First-principles data

At the r²SCAN+rVV10 level, Ca2Sc2Bi2P (space group I4/mmm) shows a calculated band gap of 0.00 eV.

According to r²SCAN, YMnRuP$_{2}$ (space group I$\bar{4}$m2) has a Ru-site V$_{zz}$ of 3.63 ×10²¹ V/m², a quadrupole asymmetry parameter for ruthenium of 0.11, a size of the Ru NMR quadrupolar coupling C$_{Q}$ of 40.3 MHz, a frequency of the uppermost Ru NQR line of 12.1 MHz, a P-site V$_{zz}$ of 5.72 ×10²¹ V/m² and a quadrupole asymmetry parameter for phosphorus of 0.27.

At the r²SCAN level, Na4Pt3 (space group P6/mmm) shows an unscreened Drude plasma energy of 5.04 eV, a lowest principal unscreened plasma frequency of 3.74 eV, a ħω of the lowest plasmon of 8.20 eV, a −Re(ε)/Im(ε) at a wavelength of 633 nm of 0.72, a solar absorptance of an opaque sample of 43 % and a visible light transmittance of a 10 nm film of 51 %.

According to r²SCAN+SOC, Na3Mg2SbS6 (space group C2/m) has a spin splitting ΔE$_{VB}$ of 0.00 meV, a valence-band spin-splitting coefficient α of 0.00 eV Å, a conduction-band spin splitting of 0.00 meV and a coefficient α of the linear-in-k spin splitting in the conduction band of 0.00 eV Å.